DFT results

- BAs (F-43m) with a substitutional tin concentration of 2.3×10²¹ cm⁻³ (6.25% of the boron sublattice), periodic neutral impurities, r2SCAN lattice of the undoped host, spin-orbit coupling neglected: DFT (r2SCAN) (remark: the same calculation in HSE06 missed its lab check) computed shift in band-gap energy when the undoped host is given as many electrons, balanced by a uniform positive background charge -0.019 eV, Drude effective mass of the pure host with as many conduction electrons on a homogeneous positive background 0.404 m₀, unscreened free-carrier plasma energy of the undoped crystal with as many electrons and a uniform neutralising background 2.79 eV
- substitutionally Cl-doped HfS2 (P-3m1, 1.04% of S sites, 3.1×10²⁰ cm⁻³), bulk layered structure, periodically repeated neutral impurities, r2SCAN+rVV10 lattice of the pure host, spin-orbit coupling not included: r2SCAN on r2SCAN+rVV10 geometries (remark: the same calculation in HSE06 missed its lab check) computed shift in band-gap energy when the undoped host is given as many electrons, balanced by a uniform positive background charge 0.006 eV, Drude effective mass of the pure host with as many conduction electrons on a homogeneous positive background 0.668 m₀, unscreened free-carrier plasma energy of the undoped crystal with as many electrons and a uniform neutralising background 0.800 eV
- cubic BN (F-43m) with Sn on 1.56% of the B sites (1.3×10²¹ cm⁻³), periodic array of neutral dopants, at the undoped r2SCAN lattice, no spin-orbit coupling: TASK on r2SCAN geometries (remark: the same calculation in HSE06 missed its lab check) computed shift in band-gap energy when the undoped host is given as many electrons, balanced by a uniform positive background charge -0.031 eV, Drude effective mass of the pure host with as many conduction electrons on a homogeneous positive background 0.396 m₀, unscreened free-carrier plasma energy of the undoped crystal with as many electrons and a uniform neutralising background 2.15 eV
- Si-doped InSb (F-43m, 4.5×10²⁰ cm⁻³, 3.12% of Sb sites substituted), periodically repeated neutral impurity, at the pure host's r2SCAN+rVV10 lattice constants, SOC not included: DFT (r2SCAN) (remark: the same calculation in HSE06 missed its lab check) computed bandgap shift of the undoped host with the same number of holes and a uniform compensating background 0.004 eV, absorption-edge blueshift for the pristine host with as many holes and a uniform compensating background 0.407 eV, m*_opt (undoped host + jellium, same hole concentration) 0.377 m₀, unscreened plasma energy of the pristine host with as many holes and a uniform compensating background charge 1.28 eV
- Si3Ge (P-4m2) with a substitutional Te concentration of 1.9×10²⁰/cm³ (0.521% of Si lattice sites), ordered alloy, periodic neutral dopants, 2Si+2Ge neighbor site, undoped r2SCAN lattice parameters, site sym. mm2, w/o SOC: DFT (r2SCAN) (remark: the same calculation in HSE06 missed its lab check; another form is close in energy, and other methods may prefer it) computed shift in band-gap energy when the undoped host is given as many electrons, balanced by a uniform positive background charge 0.001 eV
- InSb (F-43m) with Be on 6.25% of the In sites (9.0×10²⁰ cm⁻³), periodic array of neutral dopants, at the undoped r2SCAN+rVV10 lattice, no spin-orbit coupling: DFT (r2SCAN) (remark: the same calculation in HSE06 missed its lab check) computed bandgap shift of the undoped host with the same number of holes and a uniform compensating background 0.008 eV, absorption-edge blueshift for the pristine host with as many holes and a uniform compensating background 0.621 eV, m*_opt (undoped host + jellium, same hole concentration) 0.404 m₀, unscreened plasma energy of the pristine host with as many holes and a uniform compensating background charge 1.75 eV
- Ta_Hf-doped HfS2 (P-3m1) at 11.1% site fraction, 1.7×10²¹ Ta/cm³, bulk layered structure, periodically repeated neutral impurities, r2SCAN+rVV10 lattice of the pure host, spin-orbit coupling not included: r2SCAN on r2SCAN+rVV10 geometries (remark: the same calculation in HSE06 missed its lab check) computed shift in band-gap energy when the undoped host is given as many electrons, balanced by a uniform positive background charge 0.029 eV, Drude effective mass of the pure host with as many conduction electrons on a homogeneous positive background 0.720 m₀, unscreened free-carrier plasma energy of the undoped crystal with as many electrons and a uniform neutralising background 1.78 eV
- Te-doped InN (P63mc, 2.78% of N sites substituted, 8.9×10²⁰ cm⁻³), periodic neutral impurities, r2SCAN lattice of the undoped host, spin-orbit coupling neglected: TASK on r2SCAN geometries (remark: the same calculation in HSE06 missed its lab check) computed shift in band-gap energy when the undoped host is given as many electrons, balanced by a uniform positive background charge -0.047 eV, absorption-edge blueshift for the pristine host with as many added electrons and a uniform compensating background 1.662 eV, Drude effective mass of the pure host with as many conduction electrons on a homogeneous positive background 0.391 m₀, unscreened free-carrier plasma energy of the undoped crystal with as many electrons and a uniform neutralising background 1.77 eV
- Be-doped SiGe (F-43m, 3.7×10²⁰ cm⁻³, 1.56% of Ge sites substituted), periodically doped ordered alloy, neutral impurities, r2SCAN cell parameters from before doping, excluding SOC: DFT (r2SCAN) (remark: the same calculation in HSE06 missed its lab check) computed bandgap shift of the undoped host with the same number of holes and a uniform compensating background 0.016 eV, m*_opt (undoped host + jellium, same hole concentration) 0.318 m₀, unscreened plasma energy of the pristine host with as many holes and a uniform compensating background charge 1.78 eV
- Cl_S-doped wurtzite CdS (P63mc, 6.25% of S sites, 1.2×10²¹ cm⁻³), periodically repeated neutral impurity, at the pure host's r2SCAN+rVV10 lattice constants, SOC not included: DFT (r2SCAN) (remark: the same calculation in HSE06 missed its lab check) computed shift in band-gap energy when the undoped host is given as many electrons, balanced by a uniform positive background charge -0.037 eV, absorption-edge blueshift for the pristine host with as many added electrons and a uniform compensating background 1.548 eV, Drude effective mass of the pure host with as many conduction electrons on a homogeneous positive background 0.507 m₀, unscreened free-carrier plasma energy of the undoped crystal with as many electrons and a uniform neutralising background 1.84 eV
- diamond-cubic Ge (Fd-3m) with 3.12% of its atoms replaced by Mg (1.4×10²¹ cm⁻³), periodic dopants in charge state q = 0, undoped lattice parameters from r2SCAN, w/o SOC, CB edge taken as Ec(L): TASK on r2SCAN geometries (remark: the same calculation in HSE06 missed its lab check; the band edge that is followed isn't the host's outermost in this method) computed bandgap shift of the undoped host with the same number of holes and a uniform compensating background 0.033 eV
- Ge (Fd-3m) with Zn on 1.56% of the Ge sites (6.8×10²⁰ cm⁻³), periodic array of neutral dopants, at the undoped r2SCAN lattice, no spin-orbit coupling, conduction band edge taken at L: DFT (r2SCAN) (remark: the same calculation in HSE06 missed its lab check; the band edge that is followed isn't the host's outermost in this method) computed bandgap shift of the undoped host with the same number of holes and a uniform compensating background 0.015 eV